Simulation summary

At the DFT (r2SCAN) level, Au_B in chalcopyrite CuBS2 (1 in 8) (remark: doubtful: the moment doesn't fit the electron count, so bands are partly filled on this k-mesh) shows a net spin moment of the cell of 0.596 μB and a largest spin moment on one atom of 0.049 μB.
According to rSCAN, v_N× (site 5 of 6) in ordered Sc0.625Al0.375N in P4mm (32-atom cell) (remark: doubtful) has a net spin moment of the cell of 0.457 μB and a largest spin moment on one atom of 0.068 μB.
At the DFT (LDA) level, Re_Mo× in Mo2VReTe8 in Imm2 (24-atom cell) (remark: doubtful) shows a net spin moment of the cell of 0.001 μB and a largest spin moment on one atom of 0.000 μB.
According to DFT (r2SCAN), v_Sc× in ScAl5N6 in P-4m2 (48-atom cell) has a net spin moment of the cell of 1.001 μB and a largest spin moment on one atom of 0.172 μB.
According to optPBE-vdW, Mo_Mg in wolframite-type MgWO4 (1 in 4) has a net spin moment of the cell of 3.942 μB.
According to DFT-PBEsol, v_La× in LaZn3N3 in P6_3/mmc (42-atom cell) (remark: doubtful) has a net spin moment of the cell of 0.246 μB and a largest spin moment on one atom of 0.029 μB.
According to DFT-PBEsol, Re_Mg in chalcopyrite MgSiP2 in I-42d (1 in 16) has a net spin moment of the cell of 1 μB and a largest spin moment on one atom of 0.293 μB.
At the HSEsol level, a neutral B-on-Zn antisite in ZnB2CrO6 in R-3 (40-atom cell) shows a net spin moment of the cell of 9 μB and a largest spin moment on one atom of 2.555 μB.
At the DFT (r2SCAN) level, N_O (site 1 of 4) in K2PbO2 in P-1 (1 in 16) shows a net spin moment of the cell of 1 μB and a largest spin moment on one atom of 0.793 μB.
According to DFT-PBEsol, a neutral P vacancy (site 3 of 8) in In3GaP4 in R3m (48-atom cell) (remark: doubtful) has a net spin moment of the cell of 0.957 μB.
At the DFT-PBEsol level, S substituting for O (next to 1 Mn and 2 Ti) in TiMnO4 in P21/c (1 in 24) shows a net spin moment of the cell of 0.000 μB and a largest spin moment on one atom of 2.368 μB.
At the DFT-PBEsol level, Bi substituting for Se in LaAgSeTe in R-3m (1 in 8) (remark: doubtful: the moment doesn't fit the electron count, so bands are partly filled on this k-mesh) shows a net spin moment of the cell of 0.779 μB and a largest spin moment on one atom of 0.177 μB.